AMSET in r²SCAN predicts that In2GaP3 (Imm2, No. 44) has an electron mobility at 300 K of 2368 cm2/V·s and a carrier mobility μ for holes at 300 K of 249 cm2/V·s.